First-principles data

We ran DFT-r2SCAN on monoclinic O12 Sn1 V4 [C2] and found that its depth of the electron polaron state below the conduction band minimum is 1.19 eV and its stabilization energy due to electron self-trapping is 0.46 eV.

When Ca2TiWO6 [P21/c] is calculated with r2SCAN+U+rVV10, the density ρ is 5.87 g/cc and the E_hull (compound itself excluded from the hull) is 39 meV/atom.

When a (010)-oriented orthorhombic Al1 K2 Na1 P2 surface [Ibam] is calculated with HSE06, as a correction to r2SCAN+rVV10, the ionisation energy calculated with HSE06 is 2.19 eV and the EA (HSE06, most stable surface) is -0.28 eV.

When the (001) surface of DyClF2 [P21/m] is calculated with r2SCAN+rVV10 (remark: 4f levels left out), the semi-local DFT ionization potential (IP) is 8.64 eV and the E_vac − E_CBM (semilocal DFT) is 2.71 eV.

We ran QSGW with the vertex on In2(CN2)3 [R-3c] and found that its bandgap E_g (QSGW + vertex) is 4.89 eV and its lowest direct QP bandgap (QSGW incl. vertex correction) is 4.89 eV.

When a (101)-oriented orthorhombic In3 K1 Pt1 surface [Pnma] is calculated with RPBE (remark: on (101), next to K and Pt), the dissociative adsorption barrier of gas-phase H2 (RPBE) is 0.64 eV and the DFT-RPBE transition state energy for dissociative chemisorption of H2 is 0.64 eV.

When orthorhombic Al1 Eu1 F5 [Immm] is calculated with DFT-r2SCAN, the density ρ is 4.33 g/cc, the E_hull (compound itself excluded from the hull) is 57 meV/atom and the cohesive energy of the solid is 5.38 eV atom⁻¹.

When MoSBr [F-43m] is calculated with DFT-HSE06, the calculated band gap is 1.79 eV.

When orthorhombic Mg2 Pd1 Sr1 [Cmcm] is calculated with DFT-r2SCAN, the E_form is -0.45 eV atom⁻¹.

We ran DFT-r2SCAN on GePN3 [P21] and found that its density ρ is 4.05 g/cc, its E_hull (compound itself excluded from the hull) is 24 meV/atom and its cohesive energy of the solid is 4.60 eV atom⁻¹.

When monoclinic C5 Nb18 P1 Si6 [C2/m] (nonmagnetic calculation) is calculated with DFT-r2SCAN, the atomic volume is 14.8 Å3/atom.

We ran r2SCANh on monoclinic Ge1 Mg7 S24 Zn16 [Pm] and found that its calculated band gap is 2.59 eV.

We ran the study of a defect (r2SCAN, against HSE06's band edges) on interstitial Ni in Sr2Zr7O16 [R-3] and found that its defect formation energy for a midgap Fermi level, minimized over the allowed atomic chemical potentials is 2.58 eV and its formation energy of interstitial Ni at mid-gap, referenced to elemental Ni is 2.58 eV.

We ran HSE06 with spin-orbit coupling where it matters, averaged at 300 K, over all directions on monoclinic ordered ZnGeAs0.5P1.5 [C2] and found that its direction-averaged hole mass from HSE06 is 0.40 m_0.

We ran DFT-r2SCAN on cubic Dy4 Ga12 Ni1 [Im-3m] and found that its E_form is -0.61 eV atom⁻¹.

When Hf3TaN [Pm-3m] is calculated with DFT-r2SCAN, the density ρ is 13.86 g/cc, the E_hull (compound itself excluded from the hull) is 82 meV/atom, the cohesive energy of the solid is 7.13 eV atom⁻¹ and the DOS at the Fermi level is 0.50 per eV per atom.

When monoclinic In2 S1 Te2 [Cc] is calculated with r2SCAN+rVV10, the density ρ is 5.32 g/cc, the E_hull (compound itself excluded from the hull) is 46 meV/atom and the cohesive energy of the solid is 3.17 eV atom⁻¹.

When Ag2BeGeSe4 [I-4] is calculated with G0W0@r2SCAN (with r2SCAN's spin-orbit coupling added), the calculated minimum direct band gap (G0W0+SOC) is 1.79 eV and the calculated G₀W₀+SOC gap difference E_g(direct) − E_g(fundamental) is 0.00 eV.

When a (10-14)-oriented rhombohedral B2 O6 Tl1 Y1 surface [R-3] is calculated with DFT-r2SCAN, the IP is 6.65 eV.

When oxygen at an interstitial site (O_i) in rhombohedral ordered Hg0.2Cd0.8S [R3m] is calculated with r2SCAN+rVV10, the E_bind (single O interstitial) is -0.04 eV, the effective volume of one added oxygen atom is 6.1 Å^3 and the change in the cell's net magnetic moment due to a single oxygen interstitial is 0.00 μB.

We ran DFT-r2SCAN on tetragonal Hg1 Se4 Sn1 Tl2 [I-42m] and found that its atomic volume is 29.0 Å3/atom.

We ran DFT-r2SCAN on Ba4Ag [P4/nbm] and found that its E_form is -0.05 eV atom⁻¹.

We ran DFT-r2SCAN on trigonal Mg1 N2 Zn2 [P-3m1] and found that its calculated band gap is 0.70 eV.

When the (10-10) surface of Fe8Al [R-3] is calculated with DFT-r2SCAN, the work function Φ is 4.77 eV.